Calculations on As on O's site in monoclinic HfO2 (P21/c) (charge 0, spin 1/2, on the O site with 3 Hf at a mean 2.08 Å, about C1 symmetry, nucleus: Hf with 6 O at 2.06 to 2.28 Å and 1 As at 2.50 Å, 2.5 Å from the atom with the most spin) with hybrid DFT (HSE06) (remark: this charge is never the stable one; the isotropic part lacks core polarization) yield a ¹⁷⁷Hf HFC principal value Aii (lowest in magnitude) of 79.0 MHz, an intermediate-magnitude principal value of the ¹⁷⁷Hf hyperfine tensor of 80.3 MHz and a hafnium-177 hyperfine interaction tensor eigenvalue farthest from zero of 104 MHz.